First-principles data

Q: What does PBEsol on r²SCAN geometries give for Ta dissolved in Ni2Si (nickel silicide) in No. 62 (rich limits set by the pure elements or spontaneous vacancies, ignoring other compounds) (remark: the same calculation in r2SCAN missed its lab check)?
A: The equilibrium activation energy for diffusion by the Ni vacancy mechanism, relative to its most stable site (Ni-rich limit) is 4.09 eV and the equilibrium activation energy Q for diffusion via Ni vacancies in the Si-rich limit, measured from its lowest-energy site is 1.79 eV.